Simulation summary

bimolecular gas-phase addition step SiH₄ + WOF₄ → W(SiH₃)(OH)F₄; r2SCAN-D4//ωB97X-D3(BJ) (remark: not checked against measurements); singlet TS enthalpy relative to isolated reactants (T = 298 K) 190.3 kJ/mol
reaction SiO* → O* + Si* on Si-terminated tetragonal MoSi2(112) precovered with 14.5 O per nm², 1.24 nm² cell; r2SCAN+rVV10//rev-vdW-DF2 (remark: not checked against measurements; the surface itself rearranges; the layer rearranges into a higher form than its reference, and a lower one may exist; the layer has a lower arrangement that the search missed; may include a further rebuilding of the surface); ΔE of reaction with adsorbates at infinite separation 1.21 eV
B-doped antipolar orthorhombic Pbca Hf₀.₅Zr₀.₅O₂ with 12.5% B on the cation sites and 3.12% charge-compensating O vacancies on the O sites, stress-free, one quasi-random Hf14Zr14B4O62 cell; DFT (LDA) (remark: not checked against measurements); pseudocubic lattice parameter, shortest axis 4.975 angstrom; intermediate-length cell edge in the pseudocubic setting 5.040 angstrom; length of the longest pseudocubic cell edge 5.155 angstrom
anatase titanium dioxide, iron replacing titanium, charge 0, spin 2, about D2d symmetry, nucleus: Ti with 6 O at 1.88 to 2.01 Å, 3.04 Å from the atom with the most spin, mean of 4 alike; DD-PBE0 on HSE06 geometries (remark: hardly checked against measurements for such a metal); ⁴⁷Ti isotropic hyperfine coupling constant -0.77 MHz; dipolar hyperfine constant T for ⁴⁷Ti (A∥ = a_iso + 2T) -0.23 MHz
3-layer stack of WSi2N4 in AbBcBbA CaAbAaC AbBcBbA stacking, sites lettered from the bottom, anions in capitals; HSE06 on r2SCAN+rVV10 geometries (remark: not checked against measurements); Γ-point valence band edge referenced to the upper vacuum level -5.403 eV; fraction of the VBM probability density in layer 1 from the bottom 6 %; fraction of the VBM probability density in layer 2 from the bottom 88 %; fraction of the VBM probability density in layer 3 from the bottom 6 %; energy of the conduction band bottom at K with the top-side vacuum level set to zero -2.825 eV; layer-projected weight of the conduction band minimum (CBM) on layer 1 from the bottom 50 %
aqueous cleavage of the Si-O bond of SiF2-O in the ring SiF2O(SiH2O) (a cluster model of strained SiO2) by water, 3 further explicit waters, in pure water, associative path; ωB97M-V/SMD//B3LYP-D4 (remark: this method missed its lab check; no saddle was found, so a constrained structure stands in for it; in ωB97M-V/SMD it lies below a neighboring minimum, so is no barrier from that side); Gibbs free energy of the first transition state (Si-O bond formation) relative to the separated reactants at 25 °C 23.9 kJ/mol
the gas-phase reaction MoO2(NMe2)2 → MoO2H(NMe2) + MeN=CH2; r2SCAN-D4//PBE0-D3(BJ) (remark: not checked against measurements); single-step barrier height in enthalpy at 298 K 190.7 kJ/mol
Rh(EtCp) adsorbed on Rh(111); RPBE//rev-vdW-DF2 (remark: the same calculation in rev-vdW-DF2 missed its lab check); E_form (ref. Rh(s), CH₄(g), H₂(g)) 7.77 eV
model SiOCH: methylated a-SiO₂, 2.8 Si-CH₃ nm⁻², 1.4 OH nm⁻², bis(2,4-dimethylpentadienyl)ruthenium adsorbed, 1.45 nm² cell; transition-state theory on optB88-vdW//r2SCAN+rVV10 (remark: not checked against measurements; one patch of a glass that a learned potential made; the slab may have a lower form); kB T² d ln k_des/dT for molecular desorption at 250 °C 1.02 eV; log10 of the rate coefficient for molecular desorption in s⁻¹ at 150 °C 5.9; log10 of the rate coefficient for molecular desorption in s⁻¹ at 250 °C 8.2; log10 of the rate coefficient for molecular desorption in s⁻¹ at 350 °C 9.8; log10 of the rate coefficient for molecular desorption in s⁻¹ at 450 °C 10.9
amorphous InGaZnO4, H atom (neighbours Ga at 1.59 Å (which has 3 O), In at 2.39 Å (5 O); nearest O at 2.30 and 2.60 Å) at an O vacancy holding one H (charge -1; as H on metal; the missing O was bonded to 1 In, 2 Ga and 1 Zn; nearest metals Ga at 1.8 Å, Ga at 2.1 Å, In at 2.3 Å, Zn at 2.4 Å and In at 3.7 Å); DFT (r2SCAN) (remark: such values missed their lab check, which had only other elements; a learned potential made the glass; metals trap two of the electrons, and in HSE06 such forms are almost never as stable as charge +1); C_Q (e²qQ/h) of ²H 0.069 MHz; electric field gradient asymmetry parameter 0.06
gaseous BHFCl⁻, doublet, anion of: chlorofluoroborane; ωB97X-D3(BJ) (remark: the ion is at best metastable); harmonic vibrational frequency of mode 1 of 6 (ascending order) 317 1/cm; harmonic vibrational frequency of mode 2 of 6 (ascending order) 551 1/cm; harmonic vibrational frequency of mode 3 of 6 (ascending order) 814 1/cm; harmonic vibrational frequency of mode 4 of 6 (ascending order) 989 1/cm; harmonic vibrational frequency of mode 5 of 6 (ascending order) 1045 1/cm; harmonic vibrational frequency of mode 6 of 6 (ascending order) 2433 1/cm
In₂O₃ (amorphous), In atom (bonded to 5 O at 2.08 to 2.23 Å), defect-free, quenched sample 3; r2SCAN with semicore states (remark: such values missed their lab check, which had only other elements; a learned potential made the glass); C_Q (e²qQ/h) of ¹¹⁵In -161 MHz
Ta/N co-substituted polar orthorhombic HfO₂, Ta at 6.25% of the cation sublattice and N at 3.12% of the anion sublattice, stress-free, one quasi-random Hf30Ta2O62N2 cell, single domain, axis 1 the long one and 3 along the polarization as counted from fluorite; hybrid DFT (HSE06) (remark: not checked against measurements); piezoelectric coefficient e33 -1.30 C m⁻²; piezoelectric coefficient e31 -2.18 C m⁻²; piezoelectric coefficient e32 -1.55 C m⁻²; piezoelectric coefficient e15 -0.39 C m⁻²; piezoelectric coefficient e24 0.59 C m⁻²
sapphire (alumina), ruthenium interstitial, in its lowest form at each charge; hybrid DFT (HSE06) (remark: the supercell may bias an open shell's anisotropy; not checked against measurements); min eig(Pij), elastic dipole tensor, q = +3, EF − E_VBM = 0 (positive for expansion) 14.8 eV; intermediate principal double-force moment of the defect (elastic dipole, positive = expansive), charge +3, Fermi level at the top of the valence band 14.8 eV; highest principal component of the elastic dipole tensor, P_max (charge state +3, Fermi level at the valence band maximum, positive for expansion of the host) 59.0 eV
O₃ on 4H-SiC(0001) terminated by one H atom per surface Si atom, coverage 1.02 per nm², reacted: split into OH (with H from the surface, on Si) and O2H (with H from the surface, on Si), 1 O-O bond opened; rev-vdW-DF2//r2SCAN+rVV10 (remark: not checked against measurements; other products may be lower); reactive adsorption energy from the gas (negative if exothermic) -6.97 eV
dimerized Si(100) (2×1) with a monolayer of Cl, one on each dimer atom, surface Cl atom (bonded to Si of the adsorbate; 2.8 Å above the adsorbate-free surface's top heavy atom) beside reacted SiH2I2 (split into ClH2ISi (with Cl from the slab, with no bond to the surface) and I (on Si)), coverage 0.85 per nm²; PBEsol ΔSCF on r2SCAN+rVV10 geometries (remark: its lab check passed, but had no case like this; other products may be lower); Cl 2p3/2 BE (vs. E_vac of the adsorbate-free surface, one-point calibration to experiment) 205.31 eV
monoclinic (P21/c) Hf0.5Zr0.5O2 with Sc on 6.25% of the cation sites and compensating vacancies on 1.56% of the O sites, clamped to the polar phase's (001) plane at 0% biaxial strain, in its own lowest orientation, one quasi-random Hf15Zr15Sc2O63 cell; DFT (r2SCAN) (remark: not checked against measurements); energy referenced to the polar Pca21 film -46.5 meV per formula unit
amorphous 2:2:1 indium-gallium-zinc oxide, O atom (bonded to 1 In, 2 Ga and 1 Zn at 1.88 to 2.30 Å), defect-free, quenched sample 6; DFT (r2SCAN) (remark: such values missed their lab check; a learned potential made the glass); C_Q(¹⁷O) 4.63 MHz; electric field gradient asymmetry parameter 0.61
gaseous Cd(NMe2); PBE0-D3(BJ); Cd-N bond length (central atom to ligand) 2.363 angstrom; IAO atomic charge at the Cd centre 0.31 e; Bader charge of the central Cd atom 0.22 e
NiSi₂ (nickel disilicide), close-packed B-type step (triangular microfacet) on the (111) surface, fluorite structure, unreconstructed, terrace ending in a whole Si-Ni-Si layer, one layer high, from the vicinal (331) surface with terraces 7.7 Å wide, lowest-energy edge termination in PBEsol at midway chemical potentials, whose least coordinated atom is Ni with 6 neighbours, stoichiometric; r2SCAN+rVV10 on rescaled PBEsol geometries (remark: such dipoles came out smaller than the few measured ones); step dipole moment per repeat unit (positive when it reduces the work function) -0.125 D
the aqueous cleavage of the Ti-N bond of Ti(NH2)3-NHTi(NH2)3 (a cluster model of a nitrogen-rich nitride of Ti) by HO2⁻ (keeping its O-O bond), 3 further explicit waters, etchant at 1 mol/L, direct path with no adduct; ωB97M-V/SMD//B3LYP-D4 (remark: this method missed its lab check; the change with temperature is unreliable; the metal has fewer neighbors than in many solids, so may react far more easily than its film; the metal may hold too few waters; ωB97M-V's barriers on metals are below measured ones; forms with a further bridge, which can be much lower, were left out); ΔG‡ at 80 °C (maximum rise in G from the reactants or any prior minimum) 28.6 kJ/mol; per-bond log10 TST rate (rate in s⁻¹) for 1 M etchant at T = 80 °C 8.6
polar orthorhombic (Pca21) HfO2 with La on 6.25% of the cation sites, Y on 6.25% of the cation sites and compensating vacancies on 3.12% of the O sites, stress-free, one quasi-random Hf28La2Y2O62 cell, uniform polarization reversal with the polar and spacer layers swapping roles; DFT (LDA) (remark: the same calculation in r2SCAN+rVV10 missed its lab check; real films switch at far lower fields); intrinsic coercive field for forward switching, from the steepest slope of the energy path 13.5 MV/cm; intrinsic Ec from the steepest slope of the path (backward) 4.2 MV/cm
a-InZnO (In:Zn = 1:3), Zn atom (bonded to 5 O; 3.94 Å from the defect) at an O vacancy holding one H (charge +1; as H on metal; the missing O was bonded to 1 In and 3 Zn; nearest metals Zn at 1.9 Å, In at 2.1 Å, Zn at 2.3 Å, Zn at 2.8 Å and Zn at 3.2 Å); DFT (r2SCAN) (remark: not checked against measurements; a learned potential made the glass; without the cell's charged background, about 0.2 eV higher per unit of positive charge; with the core hole its sign may differ); initial-state Zn 1s core-level binding energy shift relative to the Zn average in the defect-free film -0.16 eV; initial-state Zn 1s core-level binding energy shift relative to the same atom in the defect-free structure 0.10 eV
CHOH on CH₂CHCH₂-precovered Mo(110) (2.7 CH₂CHCH₂/nm²), 1.12 nm² cell; optB88-vdW//rev-vdW-DF2 (remark: the same calculation in rev-vdW-DF2 missed its lab check on clean surfaces; an adsorbed state may be short-lived); E_f [CH₄(g)/H₂O(g)/H₂(g) reference] 1.13 eV; weakening of adsorption relative to the clean surface (positive if weaker) 0.13 eV